Simulation summary

Q: What does r²SCAN with HSE06 band edges give for a substitutional vanadium impurity at the Ga site in luzonite-type Ga3AlAs4 (an ordered alloy) (remark: this method missed its lab check on levels)?
A: The ZPL (h⁺ capture at q = -1) is 1.45 eV, the structural relaxation energy after a defect of charge -1 captures a hole is 0.14 eV, the ⟨ħω⟩ (h⁺ capture, initial q = -1) is 23 meV, the lower bound on the electron–phonon coupling strength (Huang–Rhys S) for hole capture at defect charge -1 is 6.0, the classical barrier height Eb for nonradiative h⁺ capture at q = -1 is 3.08 eV and the spectral width of the emission at T = 300 K (h⁺ capture, initial q = -1) is 0.21 eV.

Q: What does DD-RSH-CAM give for a substitutional Ag impurity at the Si site in Si2CN4 (space group Aea2)?
A: The ZPL (h⁺ capture at q = -3) is 4.35 eV, the structural relaxation energy after a defect of charge -3 captures a hole is 0.82 eV, the ⟨ħω⟩ (h⁺ capture, initial q = -3) is 94 meV, the lower bound on the electron–phonon coupling strength (Huang–Rhys S) for hole capture at defect charge -3 is 8.7, the classical barrier height Eb for nonradiative h⁺ capture at q = -3 is 3.81 eV and the emission peak energy for radiative hole capture in charge state -3 is 3.53 eV.

Task: estimate the DD-RSH-CAM result for a substitutional Er impurity at the Al site in rhombohedral LaAlO3 (space group R-3c).
Answer: zero-phonon line for electron capture in charge state +1 5.32 eV, E_rel (e⁻ capture at q = +1) 1.45 eV, average phonon energy for electron capture in charge state +1 63 meV, lower bound on the electron–phonon coupling strength (Huang–Rhys S) for electron capture at defect charge +1 23.2, classical energy barrier to non-radiative electron capture by the defect in charge state +1 2.57 eV and free-to-bound emission peak (radiative electron capture, initial q = +1) 3.86 eV

Task: estimate the r²SCAN with HSE06 band edges result for a substitutional Ce impurity at the Si site in zircon (ZrSiO4) (remark: not checked against measurements).
Answer: ZPL (h⁺ capture at q = -1) 4.76 eV, structural relaxation energy after a defect of charge -1 captures a hole 0.94 eV, ⟨ħω⟩ (h⁺ capture, initial q = -1) 76 meV, lower bound on the electron–phonon coupling strength (Huang–Rhys S) for hole capture at defect charge -1 12.4, classical barrier height Eb for nonradiative h⁺ capture at q = -1 3.88 eV and spectral width of the emission at T = 300 K (h⁺ capture, initial q = -1) 0.66 eV

Task: estimate the r²SCAN with HSE06 band edges result for a substitutional Ru impurity at the Zn site in MgZn3Se4 (space group P-43m) (an ordered alloy).
Answer: zero-phonon line for electron capture in charge state +2 2.06 eV, E_rel (e⁻ capture at q = +2) 0.32 eV, average phonon energy for electron capture in charge state +2 22 meV, lower bound on the electron–phonon coupling strength (Huang–Rhys S) for electron capture at defect charge +2 14.5, classical energy barrier to non-radiative electron capture by the defect in charge state +2 2.35 eV and PL band width W(300 K) for electron capture by the +2 state 0.31 eV

Q: What does HSE06 give for a Ti interstitial defect in Zn4SeS3 (space group P-43m) (an ordered alloy) (remark: a lower state may be missing; this method missed its lab check on levels)?
A: The ZPL (h⁺ capture at q = +1) is 1.89 eV, the structural relaxation energy after a defect of charge +1 captures a hole is 0.28 eV, the ⟨ħω⟩ (h⁺ capture, initial q = +1) is 32 meV, the lower bound on the electron–phonon coupling strength (Huang–Rhys S) for hole capture at defect charge +1 is 8.8, the classical barrier height Eb for nonradiative h⁺ capture at q = +1 is 2.34 eV and the emission peak energy for radiative hole capture in charge state +1 is 1.61 eV.

Task: estimate the HSE06 result for a substitutional Ni impurity at the Sc site in C-type Sc2O3 (on the 8a site with 6 O neighbours at a mean 2.12 Å) (remark: this method missed its lab check on levels).
Answer: zero-phonon line for electron capture in charge state 0 4.21 eV, E_rel (e⁻ capture at q = 0) 1.35 eV, average phonon energy for electron capture in charge state 0 69 meV, lower bound on the electron–phonon coupling strength (Huang–Rhys S) for electron capture at defect charge 0 19.5, classical energy barrier to non-radiative electron capture by the defect in charge state 0 1.52 eV and free-to-bound emission peak (radiative electron capture, initial q = 0) 2.86 eV

Task: estimate the r²SCAN with HSE06 band edges result for a substitutional Ce impurity at the Y site in YAG (Y3Al5O12) (remark: not checked against measurements).
Answer: ZPL (h⁺ capture at q = 0) 3.46 eV, structural relaxation energy after a defect of charge 0 captures a hole 0.85 eV, ⟨ħω⟩ (h⁺ capture, initial q = 0) 72 meV, lower bound on the electron–phonon coupling strength (Huang–Rhys S) for hole capture at defect charge 0 11.7, classical barrier height Eb for nonradiative h⁺ capture at q = 0 2.02 eV and spectral width of the emission at T = 300 K (h⁺ capture, initial q = 0) 0.62 eV

Q: What does DD-RSH-CAM give for a substitutional Rh impurity at the Ge site in α-quartz GeO2?
A: The ZPL (h⁺ capture at q = -1) is 4.88 eV, the structural relaxation energy after a defect of charge -1 captures a hole is 1.42 eV, the ⟨ħω⟩ (h⁺ capture, initial q = -1) is 73 meV, the classical barrier height Eb for nonradiative h⁺ capture at q = -1 is 2.12 eV, the emission peak energy for radiative hole capture in charge state -1 is 3.47 eV and the spectral width of the emission at T = 300 K (h⁺ capture, initial q = -1) is 0.80 eV.

Task: estimate the r²SCAN with HSE06 band edges result for a substitutional Bi impurity at the S site in hawleyite (CdS) (remark: this method missed its lab check on levels).
Answer: ZPL (h⁺ capture at q = -1) 1.58 eV, structural relaxation energy after a defect of charge -1 captures a hole 0.33 eV, ⟨ħω⟩ (h⁺ capture, initial q = -1) 21 meV, lower bound on the electron–phonon coupling strength (Huang–Rhys S) for hole capture at defect charge -1 15.4, classical barrier height Eb for nonradiative h⁺ capture at q = -1 1.19 eV and spectral width of the emission at T = 300 K (h⁺ capture, initial q = -1) 0.32 eV

Task: estimate the HSE06 result for a substitutional Sc impurity at the Be site in alpha-BeO (remark: this method missed its lab check on levels).
Answer: ZPL (h⁺ capture at q = 0) 6.80 eV, structural relaxation energy after a defect of charge 0 captures a hole 1.12 eV, ⟨ħω⟩ (h⁺ capture, initial q = 0) 105 meV, lower bound on the electron–phonon coupling strength (Huang–Rhys S) for hole capture at defect charge 0 10.7, classical barrier height Eb for nonradiative h⁺ capture at q = 0 7.16 eV and emission peak energy for radiative hole capture in charge state 0 5.67 eV

Task: estimate the r²SCAN+rVV10 with HSE06 band edges result for a substitutional Rh impurity at the Al site in In3AlAs4 (space group P-43m) (an ordered alloy).
Answer: ZPL (h⁺ capture at q = 0) 0.54 eV, structural relaxation energy after a defect of charge 0 captures a hole 0.11 eV, ⟨ħω⟩ (h⁺ capture, initial q = 0) 19 meV, lower bound on the electron–phonon coupling strength (Huang–Rhys S) for hole capture at defect charge 0 6.1, classical barrier height Eb for nonradiative h⁺ capture at q = 0 0.39 eV and spectral width of the emission at T = 300 K (h⁺ capture, initial q = 0) 0.19 eV

Q: What does DD-RSH-CAM give for vanadium (V, which isn't a vacancy) on Sb's site in stibnite Sb2S3 (space group Pnma) (on the 4c site with 5 S neighbours at a mean 2.70 Å) (remark: this method missed its lab check on levels)?
A: The zero-phonon line for electron capture in charge state 0 is 1.08 eV, the E_rel (e⁻ capture at q = 0) is 0.44 eV, the average phonon energy for electron capture in charge state 0 is 30 meV, the lower bound on the electron–phonon coupling strength (Huang–Rhys S) for electron capture at defect charge 0 is 14.9, the classical energy barrier to non-radiative electron capture by the defect in charge state 0 is 0.23 eV and the free-to-bound emission peak (radiative electron capture, initial q = 0) is 0.64 eV.

Q: What does DD-RSH-CAM give for a substitutional Zr impurity at the Mg site in Mg3CdTe4 (space group P-43m) (an ordered alloy)?
A: The zero-phonon line for electron capture in charge state +2 is 2.09 eV, the E_rel (e⁻ capture at q = +2) is 0.28 eV, the average phonon energy for electron capture in charge state +2 is 23 meV, the lower bound on the electron–phonon coupling strength (Huang–Rhys S) for electron capture at defect charge +2 is 12.3, the classical energy barrier to non-radiative electron capture by the defect in charge state +2 is 2.97 eV and the free-to-bound emission peak (radiative electron capture, initial q = +2) is 1.81 eV.

Task: estimate the r²SCAN with HSE06 band edges result for a Pd interstitial defect in WO3 (space group P21/c) (remark: a lower state may be missing; a charge may not be stable).
Answer: ZPL (h⁺ capture at q = +3) 1.73 eV, structural relaxation energy after a defect of charge +3 captures a hole 1.33 eV, ⟨ħω⟩ (h⁺ capture, initial q = +3) 46 meV and classical barrier height Eb for nonradiative h⁺ capture at q = +3 0.03 eV

Q: What does DD-RSH-CAM give for a Co interstitial defect in InAl3As4 (space group P-43m) (an ordered alloy) (remark: a lower state may be missing; this method missed its lab check on levels)?
A: The zero-phonon line for electron capture in charge state +2 is 1.28 eV, the E_rel (e⁻ capture at q = +2) is 0.44 eV, the free-to-bound emission peak (radiative electron capture, initial q = +2) is 0.85 eV and the PL band width W(300 K) for electron capture by the +2 state is 0.36 eV.

Task: estimate the r²SCAN with HSE06 band edges result for an Al interstitial defect in MgZnO2 (space group Pmc21) (an ordered alloy) (remark: a lower state may be missing; an unsure finite-size correction).
Answer: ZPL (h⁺ capture at q = +1) 2.75 eV, structural relaxation energy after a defect of charge +1 captures a hole 1.02 eV, ⟨ħω⟩ (h⁺ capture, initial q = +1) 50 meV, classical barrier height Eb for nonradiative h⁺ capture at q = +1 0.73 eV and spectral width of the emission at T = 300 K (h⁺ capture, initial q = +1) 0.62 eV

Q: What does r²SCAN+rVV10 with HSE06 band edges give for a P interstitial defect in trigonal Te (space group P3121) (remark: an unsure finite-size correction; a lower state may be missing; a charge may not be stable; this method missed its lab check on levels)?
A: The ZPL (h⁺ capture at q = 0) is 0.36 eV.

Task: estimate the DD-RSH-CAM result for Re on Zn's site in MgZnSe2 (space group P-4m2) (an ordered alloy).
Answer: ZPL (h⁺ capture at q = 0) 1.49 eV, structural relaxation energy after a defect of charge 0 captures a hole 0.46 eV, ⟨ħω⟩ (h⁺ capture, initial q = 0) 27 meV, lower bound on the electron–phonon coupling strength (Huang–Rhys S) for hole capture at defect charge 0 17.0, classical barrier height Eb for nonradiative h⁺ capture at q = 0 0.58 eV and emission peak energy for radiative hole capture in charge state 0 1.03 eV

Task: estimate the HSE06 result for a substitutional Pt impurity at the Zn site in ZnTe.
Answer: zero-phonon line for electron capture in charge state 0 1.35 eV, E_rel (e⁻ capture at q = 0) 0.20 eV, average phonon energy for electron capture in charge state 0 17 meV, lower bound on the electron–phonon coupling strength (Huang–Rhys S) for electron capture at defect charge 0 11.4, classical energy barrier to non-radiative electron capture by the defect in charge state 0 1.69 eV and free-to-bound emission peak (radiative electron capture, initial q = 0) 1.16 eV

Q: What does HSE06 give for Pt on Mo's site in 2H-MoTe2 (space group P63/mmc) (remark: a charge may not be stable)?
A: The ZPL (h⁺ capture at q = -1) is 0.82 eV, the structural relaxation energy after a defect of charge -1 captures a hole is 0.18 eV, the ⟨ħω⟩ (h⁺ capture, initial q = -1) is 12 meV, the lower bound on the electron–phonon coupling strength (Huang–Rhys S) for hole capture at defect charge -1 is 15.1, the classical barrier height Eb for nonradiative h⁺ capture at q = -1 is 0.55 eV and the emission peak energy for radiative hole capture in charge state -1 is 0.63 eV.

Q: What does DD-RSH-CAM give for a substitutional Mn impurity at the Mg site in sellaite (MgF2) (remark: this method missed its lab check on levels)?
A: The zero-phonon line for electron capture in charge state +1 is 8.12 eV, the E_rel (e⁻ capture at q = +1) is 2.77 eV, the average phonon energy for electron capture in charge state +1 is 71 meV, the lower bound on the electron–phonon coupling strength (Huang–Rhys S) for electron capture at defect charge +1 is 39.2, the classical energy barrier to non-radiative electron capture by the defect in charge state +1 is 2.58 eV and the free-to-bound emission peak (radiative electron capture, initial q = +1) is 5.35 eV.

Task: estimate the HSE06 result for a substitutional Cr impurity at the Al site in Ga3AlP4 (space group P-43m) (an ordered alloy) (remark: this method missed its lab check on levels).
Answer: zero-phonon line for electron capture in charge state 0 1.15 eV, E_rel (e⁻ capture at q = 0) 0.20 eV, average phonon energy for electron capture in charge state 0 33 meV, lower bound on the electron–phonon coupling strength (Huang–Rhys S) for electron capture at defect charge 0 6.0, classical energy barrier to non-radiative electron capture by the defect in charge state 0 1.13 eV and free-to-bound emission peak (radiative electron capture, initial q = 0) 0.95 eV

Task: estimate the DD-RSH-CAM result for a substitutional Ir impurity at the Nb site in B-Nb2O5 (space group C2/c).
Answer: zero-phonon line for electron capture in charge state +1 2.78 eV, E_rel (e⁻ capture at q = +1) 0.92 eV, average phonon energy for electron capture in charge state +1 78 meV, lower bound on the electron–phonon coupling strength (Huang–Rhys S) for electron capture at defect charge +1 11.7, classical energy barrier to non-radiative electron capture by the defect in charge state +1 0.95 eV and free-to-bound emission peak (radiative electron capture, initial q = +1) 1.86 eV

Task: estimate the DD-RSH-CAM result for interstitial Pt in Al7BN8 (space group Cm) (an ordered alloy) (remark: a lower state may be missing; this method missed its lab check on levels).
Answer: zero-phonon line for electron capture in charge state +1 3.98 eV, E_rel (e⁻ capture at q = +1) 0.92 eV, average phonon energy for electron capture in charge state +1 82 meV, lower bound on the electron–phonon coupling strength (Huang–Rhys S) for electron capture at defect charge +1 11.3, classical energy barrier to non-radiative electron capture by the defect in charge state +1 2.53 eV and free-to-bound emission peak (radiative electron capture, initial q = +1) 3.06 eV

Task: estimate the r²SCAN with HSE06 band edges result for Mn on Al's site in InAl3P4 (space group P-43m) (an ordered alloy) (remark: this method missed its lab check on levels).
Answer: zero-phonon line for electron capture in charge state 0 1.56 eV, E_rel (e⁻ capture at q = 0) 0.26 eV, average phonon energy for electron capture in charge state 0 36 meV, lower bound on the electron–phonon coupling strength (Huang–Rhys S) for electron capture at defect charge 0 7.2, classical energy barrier to non-radiative electron capture by the defect in charge state 0 1.66 eV and PL band width W(300 K) for electron capture by the 0 state 0.29 eV

Q: What does DD-RSH-CAM give for a C interstitial defect in zincblende ZnS (space group F-43m) (remark: a lower state may be missing; this method missed its lab check on levels)?
A: The zero-phonon line for electron capture in charge state +1 is 2.26 eV, the E_rel (e⁻ capture at q = +1) is 0.66 eV, the average phonon energy for electron capture in charge state +1 is 63 meV, the lower bound on the electron–phonon coupling strength (Huang–Rhys S) for electron capture at defect charge +1 is 10.5, the classical energy barrier to non-radiative electron capture by the defect in charge state +1 is 0.97 eV and the free-to-bound emission peak (radiative electron capture, initial q = +1) is 1.60 eV.

Task: estimate the r²SCAN with HSE06 band edges result for a substitutional Ru impurity at the Ga site in Ga7AlAs8 (space group F-43m) (an ordered alloy, on the 4a site with 4 As neighbours at a mean 2.46 Å).
Answer: zero-phonon line for electron capture in charge state +1 0.75 eV

Task: estimate the HSE06 result for interstitial Cr in Bi3SbTe6 (space group R-3m) (an ordered alloy) (remark: a lower state may be missing; this method missed its lab check on levels).
Answer: zero-phonon line for electron capture in charge state +2 0.38 eV, E_rel (e⁻ capture at q = +2) 0.09 eV, free-to-bound emission peak (radiative electron capture, initial q = +2) 0.29 eV and PL band width W(300 K) for electron capture by the +2 state 0.16 eV

Task: estimate the r²SCAN with HSE06 band edges + a polaron self-interaction correction result for Li on Al's site in MgAl2O4 spinel (space group Fd-3m).
Answer: zero-phonon line for electron capture in charge state -1 4.40 eV, E_rel (e⁻ capture at q = -1) 1.32 eV, average phonon energy for electron capture in charge state -1 76 meV, lower bound on the electron–phonon coupling strength (Huang–Rhys S) for electron capture at defect charge -1 17.4, classical energy barrier to non-radiative electron capture by the defect in charge state -1 1.81 eV and PL band width W(300 K) for electron capture by the -1 state 0.79 eV

Task: estimate the r²SCAN with HSE06 band edges result for an Ag interstitial defect in HfZrO4 (space group Cmmm) (remark: a lower state may be missing; the carriers may be the host's own).
Answer: zero-phonon line for electron capture in charge state +2 3.67 eV, E_rel (e⁻ capture at q = +2) 1.06 eV, average phonon energy for electron capture in charge state +2 59 meV, classical energy barrier to non-radiative electron capture by the defect in charge state +2 1.61 eV and PL band width W(300 K) for electron capture by the +2 state 0.65 eV

Q: What does DD-RSH-CAM give for a Fe interstitial defect in Al2SbAs (space group P-4m2) (an ordered alloy) (remark: a lower state may be missing; this method missed its lab check on levels)?
A: The ZPL (h⁺ capture at q = +1) is 0.80 eV, the structural relaxation energy after a defect of charge +1 captures a hole is 0.17 eV, the ⟨ħω⟩ (h⁺ capture, initial q = +1) is 37 meV, the lower bound on the electron–phonon coupling strength (Huang–Rhys S) for hole capture at defect charge +1 is 4.7, the classical barrier height Eb for nonradiative h⁺ capture at q = +1 is 0.57 eV and the emission peak energy for radiative hole capture in charge state +1 is 0.63 eV.